DFT results

GeSn2Si (space group Cm) by r²SCAN+rVV10 (remark: doubtful: it includes the strain energy of another functional's geometry) -> energy of mixing from GeSi3 and GeSn3 in the Cmme structure 75.75 meV/atom
In4Al2AsSb5 (space group P3m1) by PET-OMat-S (machine-learned potential) -> elastic constant C44 18.86 GPa, Poisson's ratio (Hill average) 0.289, Vickers hardness (empirical estimate) 3.200 GPa, longitudinal speed of sound in a polycrystal 3.780 km/s, transverse speed of sound in a polycrystal 2.061 km/s, elastic Debye temperature 212.9 K
Ba2MgH6 (space group P-3m1) by GGA-PBEsol -> volume 13.5 Å³/atom
Ru2Ir2Co (space group Immm) by PET-OMat-S (machine-learned potential) -> bulk modulus 277 GPa
cesium potassium chloride (Cs2KCl3) (space group P-3m1) by HSE -> volume 39.4 Å³/atom
barium platinum arsenide (BaPt2As) (space group I-42d), -3% uniaxial strain along [110], other dimensions held by HSE -> computed band gap 0.00 eV
yttrium platinum oxide (Y2PtO2) (space group I4/mmm) by AM05 (remark: doubtful) -> density of states within about 0.2 eV of the Fermi level 0.009 states/eV per atom
vanadium indium oxide (V3InO6) (space group R3) by MACE-MPA-0 (machine-learned potential) (remark: without LO-TO splitting) -> highest zone-center phonon frequency 661 cm-1
Ca-La-Ir compound CaLa2Ir (space group R3m), at 2 GPa by GGA-PBEsol -> volume 33.1 Å³/atom
Heusler MnFe2Si, +1.5% uniaxial strain along [001], other dimensions held by PET-OMat-S (machine-learned potential) -> lowest optical phonon at the zone centre (negative if imaginary) 252.0 cm⁻¹
Ca-Ni-Cu compound CaNiCu2 (space group R3m) by SCAN (remark: doubtful: it includes the strain energy of another functional's geometry) -> formation energy -0.08 eV/atom
Bi2SSeTe (space group P2_1/m) by PET-OMat-S+D3(BJ) (machine-learned potential) -> bulk modulus 31 GPa
CoCN2 (space group P63/mmc) by PET-OMat-S (machine-learned potential) -> volume 9.1 Å³/atom
CaGeN (space group P4/nmm), +2% uniaxial strain along [001] by GGA-PBEsol (remark: without LO-TO splitting) -> highest zone-center phonon frequency 698 cm-1
Y2Sc2CSb2 (space group I4/mmm) by PET-OMAD-S (machine-learned potential) -> elastic constant C44 25.14 GPa, Poisson's ratio (Hill average) 0.260, longitudinal speed of sound in a polycrystal 4.868 km/s, transverse speed of sound in a polycrystal 2.771 km/s, elastic Debye temperature 327.9 K
D022 TaNi3, -3.6% biaxial strain in the (001) plane by PET-OMat-S (machine-learned potential) -> energy relative to the unstrained cell 35.75 meV/atom, mean in-plane stress, positive in tension -13.72 GPa
strontium copper silver arsenide (Sr3CuAg2As3) (space group R32), -3% biaxial strain in the (10-10) plane, other dimensions held by HSE12s -> density of states within about 0.2 eV of the Fermi level 0.060 states/eV per atom, energy relative to the unstrained cell 18.92 meV/atom, mean in-plane stress, positive in tension -4.408 GPa
Ni-Cu-Ag compound NiCu3Ag2 (space group P-3m1), +2% uniaxial strain along [0001] by PET-OMAD-S (machine-learned potential) (remark: without LO-TO splitting) -> highest zone-center phonon frequency 259 cm-1
Ir-Pt compound IrPt (space group R-3m) by r²SCAN -> volume 14.8 Å³/atom
LaPdGe2Sn (space group I4mm) by r²SCAN -> lowest optical phonon at the zone centre (negative if imaginary) 64.02 cm⁻¹
MgZn4SeTe4 (space group Imm2) by HSE -> computed smallest direct gap 2.258 eV
Sr-Ca-La-Pt compound SrCaLa2Pt8 (space group C2/m) by r²SCAN -> formation energy -0.98 eV/atom
AuMnO2 (space group C2/m) by MACE-MPA-0 (machine-learned potential) (remark: not the ground state; without LO-TO splitting) -> highest zone-center phonon frequency 571 cm-1
tin germanide (SnGe) (space group P-6m2), -2% uniaxial strain along [0001] by r²SCAN -> lattice constant a 4.329 Å, lattice constant c 6.995 Å, density 5.599 g/cm³, mean distance to the nearest neighbour 2.551 Å, shortest distance from Sn to its first shell of neighbours 2.644 Å, longest distance from Sn to its first shell of neighbours 2.810 Å